Computed values

compound	space group	case	method	result
wurtzite ZnO	P63mc	(10-10) surface, 11.4 Å film	DFT-PBE	mean nearest-neighbour distance 1.943 Å; vertical distance between the film's topmost and bottommost nuclei 9.463 Å; shortest interatomic distance d_min 1.865 Å
BiSnCuAu	P3m1	(112̄0) surface, 8.9 Å thick layer	DFT-PBE	mean nearest-neighbour distance 2.700 Å; vertical distance between the film's topmost and bottommost nuclei 6.838 Å; shortest interatomic distance d_min 2.651 Å
PbSiGe₂	P3m1	(112̄0) surface, 4.1 Å thick layer	DFT-PBEsol	mean nearest-neighbour distance 2.441 Å; vertical distance between the film's topmost and bottommost nuclei 3.764 Å; shortest interatomic distance d_min 2.318 Å
ordered Sc₀.₅In₀.₅N	R3̄m	(101̄0) surface, 3.8 Å thick layer	DFT-PBEsol	mean nearest-neighbour distance 2.123 Å; vertical distance between the film's topmost and bottommost nuclei 2.384 Å; shortest interatomic distance d_min 2.052 Å
metallic silver	C2/m	(1 0 0) surface, 8.8 Å thick layer	DFT-PBE	mean nearest-neighbour distance 2.861 Å; vertical distance between the film's topmost and bottommost nuclei 7.120 Å; shortest interatomic distance d_min 2.858 Å
1T-iron dichloride	P3̄m1	isolated sheet, 2 monolayers	rev-vdW-DF2	mean nearest-neighbour distance 2.450 Å; thickness d from the bottommost to the topmost atom 8.695 Å; mean interlayer distance 5.872 Å
gamma-copper monoiodide	-	(1 1 0) surface, 6.3 Å thick layer	DFT-r2SCAN	mean nearest-neighbour distance 2.554 Å; vertical distance between the film's topmost and bottommost nuclei 4.670 Å; shortest interatomic distance d_min 2.544 Å
InNaSe₂	R3̄m	(112̄0) surface, 6.0 Å thick layer	DFT-PBEsol	mean nearest-neighbour distance 2.686 Å; vertical distance between the film's topmost and bottommost nuclei 4.276 Å; shortest interatomic distance d_min 2.527 Å
iron rhodium	-	film with its surfaces parallel to the (110) planes, ~11 Å thick, outermost Fe replaced by Mg	DFT-PBE	mean nearest-neighbour distance 2.542 Å; thickness d from the bottommost to the topmost atom 9.082 Å; nearest-neighbour separation between a substitutional atom and the host film 2.643 Å
AlB₂P₃	P3m1	(112̄0) surface, 5.1 Å thick layer	DFT-PBE	mean nearest-neighbour distance 2.007 Å; vertical distance between the film's topmost and bottommost nuclei 4.350 Å; shortest interatomic distance d_min 1.928 Å
Bi2Sb2Te5Se	-	sheet	DFT-PBEsol	mean nearest-neighbour distance 2.970 Å; thickness d from the bottommost to the topmost atom 7.508 Å; unit cell dimension a 4.247 Å; unit-cell parameter b 7.366 Å; average nearest-neighbor distance around Te (CN = 3) 3.068 Å; average nearest-neighbor distance around Se (CN = 3) 2.808 Å
sanmartinite (zinc tungsten oxide)	-	(0 0 1) surface, 4.9 Å thick layer	DFT-PBEsol	mean nearest-neighbour distance 1.807 Å; vertical distance between the film's topmost and bottommost nuclei 4.210 Å; shortest interatomic distance d_min 1.785 Å
In4AlAs5	Cm	(010) surface, 6.5 Å film	DFT-PBE	mean nearest-neighbour distance 2.590 Å; vertical distance between the film's topmost and bottommost nuclei 4.896 Å; shortest interatomic distance d_min 2.457 Å
IrNiGe	P4/nmm	(0 0 1) surface, 18.3 Å thick layer	DFT-PBEsol	mean nearest-neighbour distance 2.422 Å; vertical distance between the film's topmost and bottommost nuclei 15.93 Å; shortest interatomic distance d_min 2.380 Å
PtGeSe	Pca2₁	(1 0 0) surface, 9.0 Å thick layer	DFT-PBEsol	mean nearest-neighbour distance 2.410 Å; vertical distance between the film's topmost and bottommost nuclei 7.566 Å; shortest interatomic distance d_min 2.313 Å
alumotantite (aluminum orthotantalate)	-	(0 1 0) surface, 5.6 Å thick layer	DFT-PBEsol	mean nearest-neighbour distance 1.802 Å; vertical distance between the film's topmost and bottommost nuclei 4.395 Å; shortest interatomic distance d_min 1.766 Å
Li3Cd	Fm-3m	(110) surface, 7.0 Å film	DFT-PBEsol	mean nearest-neighbour distance 2.755 Å; vertical distance between the film's topmost and bottommost nuclei 4.681 Å; shortest interatomic distance d_min 2.697 Å
baddeleyite-type TiO2	P21/c	(010) surface, 4.9 Å film	DFT-PBEsol	mean nearest-neighbour distance 1.804 Å; vertical distance between the film's topmost and bottommost nuclei 4.377 Å; shortest interatomic distance d_min 1.776 Å
alpha-scandium	-	(0001) surface, 5.1 Å thick layer	DFT-PBEsol	mean nearest-neighbour distance 3.011 Å; vertical distance between the film's topmost and bottommost nuclei 2.342 Å; shortest interatomic distance d_min 3.011 Å
ordered W₀.₂Mo₀.₈	Fmmm	(0 1 0) surface, 6.7 Å thick layer	DFT-PBEsol	mean nearest-neighbour distance 2.653 Å; vertical distance between the film's topmost and bottommost nuclei 4.297 Å; shortest interatomic distance d_min 2.647 Å
InSc₂	-	film with its surfaces parallel to the (101̄0) planes, ~9 Å thick, outermost Sc replaced by Y	DFT-PBEsol	mean nearest-neighbour distance 2.956 Å; thickness d from the bottommost to the topmost atom 7.697 Å; nearest-neighbour separation between a substitutional atom and the host film 3.072 Å
iridium monosilicide	P2₁3	(0 0 1) surface, 4.7 Å thick layer	DFT-r2SCAN	mean nearest-neighbour distance 2.393 Å; vertical distance between the film's topmost and bottommost nuclei 2.907 Å; shortest interatomic distance d_min 2.390 Å
gold trisulfide	Fdd2	(0 1 0) surface, 3.5 Å thick layer	DFT-PBEsol	mean nearest-neighbour distance 2.193 Å; vertical distance between the film's topmost and bottommost nuclei 2.103 Å; shortest interatomic distance d_min 2.098 Å
GeSc2Se2Te2	Imm2	(010) surface, 8.5 Å film	DFT-PBEsol	mean nearest-neighbour distance 2.659 Å; vertical distance between the film's topmost and bottommost nuclei 6.253 Å; shortest interatomic distance d_min 2.580 Å
Cu₃InO₂	R3̄m	(0001) surface, 9.8 Å thick layer	DFT-PBE	mean nearest-neighbour distance 1.946 Å; vertical distance between the film's topmost and bottommost nuclei 7.697 Å; shortest interatomic distance d_min 1.834 Å
galena (lead monosulfide)	Fm3̄m	(0 0 1) surface, 12.0 Å thick layer	DFT-PBE	mean nearest-neighbour distance 2.745 Å; vertical distance between the film's topmost and bottommost nuclei 8.943 Å; shortest interatomic distance d_min 2.739 Å
Sn₂CuAu	P6̄m2	(112̄0) surface, 8.5 Å thick layer	DFT-PBEsol	mean nearest-neighbour distance 2.616 Å; vertical distance between the film's topmost and bottommost nuclei 6.523 Å; shortest interatomic distance d_min 2.434 Å
BaPSe₃	P2₁/c	(0 1 0) surface, 4.1 Å thick layer	DFT-PBE	mean nearest-neighbour distance 2.442 Å; vertical distance between the film's topmost and bottommost nuclei 3.452 Å; shortest interatomic distance d_min 2.207 Å
SnPbO₂	Imma	(1 1 0) surface, 5.9 Å thick layer	DFT-PBE	mean nearest-neighbour distance 2.185 Å; vertical distance between the film's topmost and bottommost nuclei 4.198 Å; shortest interatomic distance d_min 2.144 Å
Pt₂Si₃	P6₃/mmc	(112̄0) surface, 5.9 Å thick layer	DFT-PBE	mean nearest-neighbour distance 2.400 Å; vertical distance between the film's topmost and bottommost nuclei 3.968 Å; shortest interatomic distance d_min 2.345 Å
VScGe₄	F222	(1 1 0) surface, 4.3 Å thick layer	DFT-PBEsol	mean nearest-neighbour distance 2.571 Å; vertical distance between the film's topmost and bottommost nuclei 2.696 Å; shortest interatomic distance d_min 2.537 Å
Cd2AsI	P3m1	sheet, 2 layers	PBE+D3(BJ)	mean nearest-neighbour distance 2.688 Å; thickness d from the bottommost to the topmost atom 11.74 Å; mean interlayer distance 7.596 Å